Computed values

HSE06 run on Te [R-3], under 1 GPa finished: volume strain εV = -10.31 %
HSE06+D3 run on CClN [I4mm], at 3 GPa finished: volume strain εV = -22.94 %
r²SCAN run on Rb₄PtAs₂ [R-3m], under 4.5 GPa finished: volume strain εV = -17.14 %
PBEsol run on Au₅Zn₄Ge [P4/mmm], under 4 GPa finished: volume strain εV = -2.756 %
r2SCAN+D3(BJ) run on InGa₇Se₇S [P3m1], under 3 GPa finished: volume strain εV = -7.274 %
HSE06 run on LiICl2 [P63/mmc], at 1 GPa finished: volume strain εV = -5.031 %
r2SCAN+rVV10 run on SiBi₄Te₇ [P-3m1], under 2 GPa finished: volume strain εV = -5.184 %
PBEsol run on NbCo₃ [I4/mmm], under 3 GPa finished: volume strain εV = -1.237 %
r²SCAN run on VNi7Ge2 [I4/mmm], at 6 GPa finished: volume strain εV = -2.994 %
r2SCAN+D3(BJ) run on W₃ZrS₇Te [P3m1], under 4 GPa finished: volume strain εV = -6.534 %
PBEsol run on Rh4Fe [R-3m], at 4 GPa finished: volume strain εV = -1.446 %
r²SCAN run on Cu₂Ag₇ [P-31m], under 6 GPa finished: volume strain εV = -4.637 %
r2SCAN+D3(BJ) run on Hf₂ZrNbS₈ [P3m1], under 6 GPa finished: volume strain εV = -10.50 %
r²SCAN run on tetragonal Cr₂B, under 3 GPa finished: volume strain εV = -0.936 %
r²SCAN run on Nb₄TiC₃ [P6₃/mmc], under 16 GPa finished: volume strain εV = -6.246 %
r2SCAN+rVV10 run on MoW₂Se₃Te₃ [P3m1], under 4 GPa finished: volume strain εV = -7.349 %
r2SCAN+rVV10 run on Ge7SiC8 [R3m], at 1.5 GPa finished: volume strain εV = -1.337 %
r²SCAN run on AgCu₂S₂O₁₀ [C2/m], under 2.5 GPa finished: volume strain εV = -4.910 %
HSE06 run on Ga₅AlB₂N₈ [P3m1], under 3 GPa finished: volume strain εV = -1.312 %
HSE06+D3 run on SNF3 [Pnma], at 6 GPa (remark: doubtful: two programs disagree under rev-vdW-DF2) finished: volume strain εV = -22.83 %
r2SCAN+rVV10 run on Hf₄ZrSe₈Te₂ [P3m1], under 6 GPa finished: volume strain εV = -11.86 %
HSE06 run on Cd₆BeS₃Te₄ [R3m], under 4 GPa finished: volume strain εV = -6.813 %
r²SCAN run on B₂Al₅P₇ [R3m], under 4 GPa finished: volume strain εV = -3.695 %
r²SCAN run on tetragonal YNbO₄ [I4₁/a], under 1.5 GPa finished: volume strain εV = -1.048 %
r²SCAN run on Cr₃Mo₃Si₂ [R-3], under 7.5 GPa finished: volume strain εV = -2.649 %
r²SCAN run on SiTe₂ [I4/mcm], under 3 GPa finished: volume strain εV = -5.793 %
r2SCAN+rVV10 run on CO₂ [P4₂/mnm], under 4 GPa (remark: doubtful) finished: volume strain εV = -17.44 %
r²SCAN run on Hf₂V₃Co [R-3m], under 15 GPa finished: volume strain εV = -7.173 %
r2SCAN+rVV10 run on GeSn₂Zn₃O₆ [P4mm], under 3 GPa finished: volume strain εV = -7.021 %
r²SCAN run on Bi2AsSeCl [I-4m2], at 1 GPa finished: volume strain εV = -1.863 %
HSE06 run on Cd₂OSe [I-42d], under 2 GPa finished: volume strain εV = -2.527 %
HSE06+D3 run on C₂ZnN₂ [I-42d], under 8 GPa finished: volume strain εV = -36.44 %